PET-MAD-S 1.6 (machine-learned potential) predicts that a neutral nitrogen-site vacancy in TiN (54-atom host supercell, Ti-rich regime) has a defect formation energy of -1.44 eV.
PBEsol+D3(BJ) predicts that an isolated sheet of 1T-SnSe2 (P-3m1) (layer count 1) (remark: doubtful: it includes the strain energy of another functional's geometry) has an E_f of -0.22 eV/atom.
PET-MAD-S 1.6 (machine-learned potential) predicts that a neutral Mo vacancy in WMoN2 (Pmm2) (32-atom cell, from the pure elements) has a defect formation energy of -1.69 eV.
MACE-MPA-0 (machine-learned potential) gives HfCo2Si2 (I4/mmm) a volume per atom of 13.5 Å³ per atom.
MS2 predicts that the (100) surface plane of α-cristobalite SiO2 (P41212) (4.9 Å thin film) (remark: doubtful: it includes the strain energy of another functional's geometry) has a surface energy σ of 0.80 J m-2. As measured, SiO2 (phase not stated) has a mean surface energy of 0.287 J/m² (surface free energy in vacuo).
vdW-DF-cx gives the (10-10) surface plane of TiC (P63/mmc) (12.4 Å thin film) an average DOS within approximately ±0.2 eV of the Fermi level of 0.140 states/eV per atom.
DFT (PBEsol) gives a lanthanum dopant on an yttrium site (20-fold site) in Co4YB (P6/mmm) (1-in-6 replacement) a unit cell dimension a of 4.942 Å, a cell parameter along the c axis of 6.756 Å, a ⟨d⟩ from the doped site to its 20 NNs of 3.109 Å and a ΔV_atom/V_atom of 0.791 %.
r2SCAN+D3(BJ) predicts that an arsenic dopant on a bismuth site (3-fold site) in β-BiI (1-in-12 replacement) has a substitution energy of 0.12 eV.
DFT (LDA) gives an isolated sheet of TiSTe (P3m1) (3 layers thick) (remark: doubtful) a vacuum work function of 5.42 eV.
DFT (PBEsol) gives a neutral hafnium-site vacancy in ordered Hf0.5Zr0.5N (P-6m2) (36-atom simulation cell) an average DOS within approximately ±0.4 eV of the Fermi level of 0.264 states/eV per atom.
PET-OMAD-S (machine-learned potential) predicts that InLa6Mg (Cm) has a volume per atom of 30.9 Å³ per atom.
PET-OMat-S (machine-learned potential) gives a neutral Mo-on-Se antisite in MoSSe (P-6m2) (24-atom cell, from the pure elements) (remark: doubtful: it includes the strain energy of another functional's geometry) a defect formation energy of 4.55 eV.
PW91 gives a (100) film of Na3Sn (about 10 Å thick) an average DOS within approximately ±0.2 eV of the Fermi level of 0.585 states/eV per atom.
DFT (PBEsol) predicts that Al2Ti4CN (P-3m1) has an average DOS within approximately ±0.2 eV of the Fermi level of 0.441 states/eV per atom.
PET-OMat-S (machine-learned potential) predicts that Mn2CoNiP2 (P21/m) (remark: without LO-TO splitting) has an ω_max(Γ) of 431 cm^-1.
DFT (PBE) gives nickel on a lattice site in Mo (1-in-32 replacement) (remark: doubtful) a substitution energy of 0.75 eV.
HSE06@PBE predicts that an isolated sheet of ordered W0.5Mo0.5Te2 (Pmma) (2 layers thick) has a calculated bandgap energy of 1.39 eV.
DFT (PBEsol) gives an arsenic dopant on a phosphorus site in MgBaLi2P2O8 (P-3) (1-in-6 replacement) a unit cell dimension a of 5.068 Å, a cell parameter along the c axis of 7.089 Å, a ⟨d⟩ from the doped site to its 4 NNs of 1.708 Å and a ΔV_atom/V_atom of 1.471 %.
DFT (PBEsol) gives the (110) surface plane of CrTiN2 (P4/mmm) (6.2 Å thin film) a vacuum work function of 3.50 eV.
DFT (PBE) gives a nitrogen dopant on an oxygen site (5-fold site) in ordered Rb0.5Na0.5HO (Pm) (1 in every 12, with +1% equibiaxial strain parallel to (001) in the ordered crystal's frame) a total magnetic moment per cell of 1 μB and a largest atomic spin magnetic moment of 0.230 μB.
r2SCAN+rVV10 gives BiSnSbSe4 (R3m) a calculated bandgap energy of 0.30 eV.
DFT (PBEsol) predicts that the (100) surface plane of SnAuAg (I4mm) (5.5 Å thin film) has a surface energy σ of 0.84 J m-2.
vdW-DF-cx gives Sn2AsBr (Pmn21) a calculated smallest valence-to-conduction band gap at the same k-point of 0.746 eV.
PBE+D3(BJ) gives an antimony dopant on a niobium site in Mo3NbSe8 (P-6m2) (1-in-4 replacement) an average DOS within approximately ±0.4 eV of the Fermi level of 0.178 states/eV per atom.